1. gaseous P(NEtMe)2(OH), name: bis(ethylmethylamino)(hydroxy)phosphine: G0W0@ωB97X-D3(BJ)//ωB97X-D3(BJ) (remark: not checked against measurements) ionization energy of occupied level 18, counted from the highest, degenerate levels grouped 20.7 eV, ionization energy of occupied level 19, counted from the highest, degenerate levels grouped 21.8 eV, ionization energy of occupied level 20, counted from the highest, degenerate levels grouped 22.4 eV, ionization energy of occupied level 21, counted from the highest, degenerate levels grouped 24.0 eV, ionization energy of occupied level 22, counted from the highest, degenerate levels grouped 27.9 eV, ionization energy of occupied level 23, counted from the highest, degenerate levels grouped 31.5 eV